Simulation summary

formula & space group & functional & mean distance from the Mn site to its 9 nearest neighbours [Å] \\
\hline
Mn2NbTe4 & C2/m & r2SCAN & 3.074 \\
monoclinic Zr₄MnPdP₂ & Pm & PBEsol & 2.657 \\